First-principles data

Formula	Space group	Case	Method	Work function [eV]
Ti2Nb2C3	C2/m	(201) surface	DFT-r2SCAN	3.40
Co2ZnSi	No. 123	(001) surface	DFT-r2SCAN	4.31
PaPt2Al	No. 194	(11-20) surface	DFT-r2SCAN	4.00
Ti2AuBe2	No. 127	(111) surface	DFT-PBEsol	4.22
Pd4PbSb3	No. 187	(11-20) surface	DFT-r2SCAN	4.59
Sc3Fe7B2	No. 166	(01-15) surface	DFT-r2SCAN	3.71
PtCuAl4	No. 123	(101) surface	DFT-r2SCAN	4.21
ZrGa2	No. 65	(100) surface	DFT-r2SCAN	3.91
YTaGe	P4/nmm	(001) surface	DFT-r2SCAN	2.28
MgRhSn4	No. 140	(001) surface	RPBE	3.54
Hf9W4B	No. 194	(11-20) surface	DFT-r2SCAN	3.41
Sc2SbS	No. 62	(013) surface	DFT-r2SCAN	3.82
Sr2Pd3Sb3	Immm	(116) surface	DFT-r2SCAN	3.96
LiNi5Si3	No. 193	(11-22) surface, no spin	DFT-r2SCAN	4.24
AgAuSe	C2/m	(001) surface	DFT-r2SCAN	5.09
K2NiF4-type Sr2MoO4	-	(100) surface	DFT-PBEsol	1.84
BaAg3Zn2	No. 191	(20-21) surface	r2SCAN+rVV10	3.20
PaB4	No. 127	(221) surface	r2SCAN+rVV10	3.68
Y2AsO	No. 166	(0001) surface	r2SCAN+rVV10	3.55
ZrCr5P3	P21/m	(21-2) surface	DFT-r2SCAN	4.32
ZrCuGa2	No. 123	(311) surface	DFT-r2SCAN	3.79
Pd5Se	No. 12	(21-1) surface	DFT-r2SCAN	5.02
Sc4Mg3Cu	No. 229	(211) surface	DFT-r2SCAN	3.57
Zr2Sn	No. 140	(112) surface	r2SCAN+rVV10	3.79
TaNiB	No. 63	(010) surface, no spin	DFT-r2SCAN	5.06
KCd2Sb2	No. 129	(100) surface	r2SCAN+rVV10	3.79
Sr5Bi3	No. 193	(10-12) surface	DFT-PBEsol	3.02
Fe4Co	I4/mmm	(101) surface	DFT-r2SCAN	3.88
MAX-phase Hf2SnN	-	(10-11) surface	DFT-PBEsol	3.78
Ba2MgCu2	No. 71	(011) surface	DFT-r2SCAN	2.05
Ti2GaSb3	No. 115	(111) surface	DFT-r2SCAN	4.43
RbB6	No. 221	(100) surface	DFT-r2SCAN	1.52